First-principles data

Crystal; Space group; Functional; Remark; net magnetic moment μ [μ_B/atom]
monoclinic OsSbS; P21/c, #14; vdW-DF3-opt2; -; 0.0
orthorhombic CsNO2; Amm2, #38; r2SCAN+rVV10; -; 0.0
Sr2TiSnO6; I4/m; r2SCANh; -; 0.0
cubic Cs2ThCl6; Fm-3m, #225; r2SCAN0; -; 0.0
triclinic Al2SiO5; P-1, #2; DFT-r2SCAN; -; 0.0
hexagonal Ca2NI; P63/mmc, #194; DFT-HSE06; -; 0.0
tetragonal TmIrPd8; P4/m, #83; DFT-r2SCAN; "4f moments left out; the magnetic order is undecided"; 0.1
delafossite CuRhO2; R-3m; DFT-PBE; -; 0.0
orthorhombic UIrSi; Pnma, #62; DFT-PBEsol; the magnetic order is undecided; 0.0
RaBa2Mn2O8; R-3m; DFT-r2SCAN; -; 0.0
cubic Lu3Ga3Al2O12; Ia-3d, #230; DFT-HSE06; -; 0.0
monoclinic TlV(SO4)2; C2/m, #12; r2SCAN+U; the magnetic order is undecided; 0.0